Calculated properties

formula, space group, system, theory, result
orthorhombic Ga2Fe3Mn3, Amm2, -1.5% isotropic strain within the (010) plane, DFT (PBEsol), longest Mn bond length in the first coordination shell 2.691 Å; strain perpendicular to the (010) plane 4.381 %
triclinic AlMnO3, P-1, +2.4% isotropic strain within the (001) plane, DFT (PBE), longest Mn bond length in the first coordination shell 2.242 Å; strain perpendicular to the (001) plane -1.577 %
MnFeNi2, Imm2, +1.5% biaxial strain in the (001) plane, DFT (PBEsol), longest Mn bond length in the first coordination shell 2.503 Å; strain perpendicular to the (001) plane -1.609 %
MnFe2Ni9, Cmmm, -0.8% biaxial strain in the (001) plane, DFT (PBEsol), longest Mn bond length in the first coordination shell 2.487 Å; strain perpendicular to the (001) plane 0.917 %